{"formula": "(100)-oriented ReGe2 surface", "sg": "C2/m, no. 12", "case": "slab thickness = 16.0 Å", "xc": "r2SCAN meta-GGA", "mean distance to the closest neighbouring atom [Å]": 2.528, "slab thickness between the outermost nuclei [Å]": 14.03, "minimum atomic pair distance r_min [Å]": 2.469}
{"formula": "(100)-oriented ordered In0.8Al0.2As surface", "sg": "I-4m2, no. 119", "case": "slab thickness = 8.5 Å", "xc": "DFT (PBEsol)", "mean distance to the closest neighbouring atom [Å]": 2.571, "slab thickness between the outermost nuclei [Å]": 7.112, "minimum atomic pair distance r_min [Å]": 2.437}